Simulation summary

Within r²SCAN, Cr-doped Cu at 800 K is found to have a free energy change per solute atom on segregation from the bulk to grain boundaries of -0.309 eV, an E$_{seg}$,min of -0.399 eV and a solute relaxation volume of 3.878 Å³. Within r²SCAN, S-doped Cu at 800 K is found to have a free energy change per solute atom on segregation from the bulk to grain boundaries of -0.928 eV, an E$_{seg}$,min of -1.268 eV and a solute relaxation volume of 3.911 Å³. Ta in Pd at 600 K was studied in r²SCAN, where its free energy change per solute atom on segregation from the bulk to grain boundaries equals -0.005 eV, its E$_{seg}$,min equals -0.159 eV and its solute relaxation volume equals 1.225 Å³. Re-doped Ag at 500 K was studied in r²SCAN, where its free energy change per solute atom on segregation from the bulk to grain boundaries equals -0.034 eV, its E$_{seg}$,min equals -0.063 eV and its solute relaxation volume equals -1.866 Å³. Sc in Pd at 900 K was studied in r²SCAN, where its free energy change per solute atom on segregation from the bulk to grain boundaries equals 0.003 eV, its E$_{seg}$,min equals -0.179 eV and its solute relaxation volume equals 2.874 Å³. Sn in Co at 400 K was studied in r²SCAN, where its free energy change per solute atom on segregation from the bulk to grain boundaries equals -0.785 eV, its E$_{seg}$,min equals -1.086 eV and its solute relaxation volume equals 8.879 Å³. K in an hcp Co matrix (T = 800 K) was studied in r²SCAN, where its free energy change per solute atom on segregation from the bulk to grain boundaries equals -1.589 eV, its E$_{seg}$,min equals -1.469 eV and its solute relaxation volume equals 14.211 Å³. Li-doped Al at 800 K was studied in r²SCAN, where its free energy change per solute atom on segregation from the bulk to grain boundaries equals -0.223 eV, its E$_{seg}$,min equals -0.215 eV and its solute relaxation volume equals 0.277 Å³. P in Ni at 450 K was studied in r²SCAN, where its free energy change per solute atom on segregation from the bulk to grain boundaries equals -1.036 eV, its E$_{seg}$,min equals -1.189 eV and its solute relaxation volume equals -0.726 Å³. Within r²SCAN, Hf in Ta at 800 K is found to have a free energy change per solute atom on segregation from the bulk to grain boundaries of -0.517 eV, an E$_{seg}$,min of -0.661 eV and a solute relaxation volume of 3.431 Å³. Ni in Ti at 550 K was studied in r²SCAN, where its free energy change per solute atom on segregation from the bulk to grain boundaries equals -0.590 eV, its E$_{seg}$,min equals -0.915 eV and its solute relaxation volume equals -8.672 Å³. Within r²SCAN, Y-doped W at 800 K is found to have a free energy change per solute atom on segregation from the bulk to grain boundaries of -1.774 eV, an E$_{seg}$,min of -2.039 eV and a solute relaxation volume of 6.867 Å³. Within r²SCAN, Sn in Ir at 800 K is found to have a free energy change per solute atom on segregation from the bulk to grain boundaries of -0.767 eV, an E$_{seg}$,min of -1.068 eV and a solute relaxation volume of 4.840 Å³. Within r²SCAN, Ba-doped Ta at 700 K is found to have a free energy change per solute atom on segregation from the bulk to grain boundaries of -1.589 eV, an E$_{seg}$,min of -1.712 eV and a solute relaxation volume of 9.680 Å³. Within r²SCAN, Au-doped Ag at 750 K is found to have a free energy change per solute atom on segregation from the bulk to grain boundaries of -0.083 eV, an E$_{seg}$,min of -0.073 eV and a solute relaxation volume of 0.170 Å³. Within r²SCAN, Au-doped Ta at 650 K is found to have a free energy change per solute atom on segregation from the bulk to grain boundaries of -0.490 eV, an E$_{seg}$,min of -0.345 eV and a solute relaxation volume of -2.114 Å³.